Simulation summary

Crystal  Space group  Case  Theory  Result
Rb4IrO4  C2/m  -  DFT-r2SCAN  mass per unit volume 5.132 g/cm^3; average nearest-neighbor distance 2.329 Å; a-axis lattice constant 9.687 Å; b-axis length 6.532 Å; unit-cell parameter c 6.378 Å; conventional unit cell angle β 106.5 °
C$_6$N$_4$  P-43m  -  r²SCAN+D3(BJ)  mass per unit volume 3.311 g/cm^3; average nearest-neighbor distance 1.424 Å; a-axis lattice constant 5.046 Å; shortest interatomic distance involving C 1.420 Å
Sn$_3$ZrS$_3$Se$_5$  P3m1  -  r²SCAN+rVV10  mass per unit volume 5.194 g/cm^3; average nearest-neighbor distance 2.645 Å; a-axis lattice constant 3.763 Å; unit-cell parameter c 24.46 Å; mean Zr-site bond distance (CN = 6) 2.637 Å
VPdN2  I-42d  -  DFT-r2SCAN  mass per unit volume 6.465 g/cm^3; average nearest-neighbor distance 1.911 Å; a-axis lattice constant 4.656 Å; unit-cell parameter c 8.788 Å; mean V-site bond distance (CN = 4) 1.831 Å
Ca-Nb-In compound CaNb$_2$In$_4$  I4/mmm  -  DFT-r2SCAN  mass per unit volume 7.294 g/cm^3; average nearest-neighbor distance 2.982 Å; a-axis lattice constant 7.355 Å; unit-cell parameter c 5.767 Å; mean Nb-site bond distance (CN = 10) 2.985 Å
Si3N  Cmmm  at 4.5 GPa  r²SCAN+rVV10  mass per unit volume 1.809 g/cm^3; average nearest-neighbor distance 1.915 Å; d$_{min}$(N–first shell) 1.122 Å; largest N–ligand distance in the first coordination shell 1.122 Å; relative change in volume ΔV/V$_0$ -31.31 %
Mg2AgGaSeO3  Cm  -  DFT-r2SCAN  mass per unit volume 4.918 g/cm^3; average nearest-neighbor distance 2.018 Å; a-axis lattice constant 7.267 Å; b-axis length 7.769 Å; unit-cell parameter c 5.334 Å; conventional unit cell angle β 127.6 °
Co2Zn2SnSi  Amm2  -  DFT-r2SCAN  mass per unit volume 7.239 g/cm^3; average nearest-neighbor distance 2.395 Å; a-axis lattice constant 4.286 Å; b-axis length 5.339 Å; unit-cell parameter c 7.929 Å; mean Si-site bond distance (CN = 6) 2.484 Å
Co-Ir compound CoIr$_3$  Pm-3m  +1.2% biaxial strain in the (001) plane  DFT-r2SCAN  mass per unit volume 19.47 g/cm^3; average nearest-neighbor distance 2.666 Å; d$_{min}$(Ir–first shell) 2.666 Å; largest Ir–ligand distance in the first coordination shell 2.696 Å; perpendicular strain ε$_⊥$ along the (001) normal -1.027 %
Si2Ge3  R3m  -  DFT-r2SCAN  mass per unit volume 4.214 g/cm^3; average nearest-neighbor distance 2.397 Å; a-axis lattice constant 3.939 Å; unit-cell parameter c 48.22 Å; mean Si-site bond distance (CN = 4) 2.400 Å
Sc-Pb compound Sc$_3$Pb$_7$  Cmmm  -  DFT-PBEsol  mass per unit volume 10.23 g/cm^3; average nearest-neighbor distance 3.149 Å; a-axis lattice constant 4.503 Å; b-axis length 26.01 Å; unit-cell parameter c 4.392 Å; mean Sc-site bond distance (CN = 12) 3.329 Å
Ni-Co-In-Bi compound Ni$_3$CoInBi  P-6m2  -  DFT-r2SCAN  mass per unit volume 10.90 g/cm^3; average nearest-neighbor distance 2.510 Å; a-axis lattice constant 4.309 Å; unit-cell parameter c 5.294 Å; mean Co-site bond distance (CN = 11) 2.709 Å